First-principles data

Task: estimate the harmonic transition-state theory on optB88-vdW//rev-vdW-DF2 result for the reaction N2* → 2 N* on Si-terminated C49-TiSi2(021) (axes a < c < b) (remark: the same calculation in rev-vdW-DF2 missed its lab check on barriers).
Answer: log10 of the forward rate constant in s⁻¹ at 200 °C 12.5, log10 of the forward rate constant in s⁻¹ at 300 °C 12.7, log10 of the forward rate constant in s⁻¹ at 400 °C 12.8, base-10 logarithm of the per-site reverse rate constant in s⁻¹ at 300 °C and unit coverages -9.6 and log10 of the reactive sticking probability at 300 °C -1.6

Task: estimate the harmonic transition-state theory on r²SCAN+rVV10//rev-vdW-DF2 result for the reaction MoCp(CO)* → Mo(Cp)* + CO* on Mo(110) (remark: the same calculation in rev-vdW-DF2 missed its lab check on barriers; close to its periodic image, so may depend on the cell's size).
Answer: log10 of the forward rate constant in s⁻¹ at 200 °C 0.8, log10 of the forward rate constant in s⁻¹ at 300 °C 3.2 and log10 of the forward rate constant in s⁻¹ at 400 °C 4.9